First-principles data

## Ge5C (No. 119), Ga atom occupying a C lattice site, 1 in 5
r2SCAN results
N(E) within ~0.4 eV of EF: 0.133 states/eV per atom